First-principles data

1. (001) tetragonal La4ON surface (space group P4/nmm): PET-MAD, on structures that it relaxed and DFT didn't (remark: on the LaO side of (001), N next to La, H to La and O) Ea(NH3(g) dissociative adsorption, MLIP//MLIP) 0.29 eV, dissociation barrier of adsorbed NH3 (MLIP, on MLIP-relaxed structures) 0.84 eV, ETS for NH3 dissociation (relaxed and evaluated with an ML potential) 0.29 eV
2. Ba4GeO (space group Cmcm), (100) surface: PET-MAD, on structures that it relaxed and DFT didn't (remark: on (100), N next to Ba, H to Ba and Ge) Ea(NH3(g) dissociative adsorption, MLIP//MLIP) 0.08 eV, dissociation barrier of adsorbed NH3 (MLIP, on MLIP-relaxed structures) 0.65 eV, ETS for NH3 dissociation (relaxed and evaluated with an ML potential) 0.08 eV, dissociative adsorption energy of NH3 with fragments on neighboring sites, relaxed and evaluated with a machine-learned potential -1.40 eV
3. BaCuGeN (space group P4/nmm), (001) surface: PET-MAD, on structures that it relaxed and DFT didn't (remark: on (001), with the saddle 0.04 eV below the gas) Ea(NH3(g) dissociative adsorption, MLIP//MLIP) 0.00 eV